TaRh2B4 in Immm, +0.75% uniaxial strain along [001]
functional: r²SCAN
lattice parameter along the a axis: 3.123 Å
b-axis length: 3.269 Å
unit-cell parameter c: 13.01 Å
density ρ: 10.75 g/cc
mean distance to the closest neighbouring atom: 2.025 Å
shortest B–X distance (X in the first shell): 1.819 Å

ordered Rb<sub>0.5</sub>Na<sub>0.5</sub>ZnSb in P-3m1
functional: HSE06
calculated E<sub>g</sub> (direct): 1.375 eV

AlGa<sub>2</sub>PAs<sub>2</sub> in I-4m2, +2% uniaxial strain parallel to [100]
functional: GFN1-xTB (tight binding)
volume per atom: 22.9 Å³ per atom

As<sub>2</sub>SSe<sub>2</sub> in R-3m, (0001) biaxial strain, ε = -3%
functional: vdW-DF-cx
E<sub>strain</sub>: 16.39 meV per atom
average in-plane normal stress (+ tensile, − compressive): -4.225 GPa

rocksalt MgSe
functional: r²SCAN
remark: without LO-TO splitting
maximum zone-center phonon frequency (no LO-TO splitting): 184 1/cm

Al<sub>4</sub>NP<sub>3</sub> in Amm2
functional: HSE06
calculated bandgap: 0.35 eV

Ba<sub>5</sub>In intermetallic in P4/mmm, (100)-plane biaxial strain: +2.4%, cell clamped out of plane
functional: HSE06
density of electronic states g(E) within roughly 0.2 eV on either side of the Fermi level: 1.185 states/eV per atom
E<sub>strain</sub>: 5.411 meV per atom
average in-plane normal stress (+ tensile, − compressive): 0.603 GPa

ordered In<sub>0.25</sub>Ga<sub>0.75</sub>P<sub>0.75</sub>As<sub>0.25</sub> in P3m1
functional: HSE06
calculated E<sub>g</sub> (direct): 1.509 eV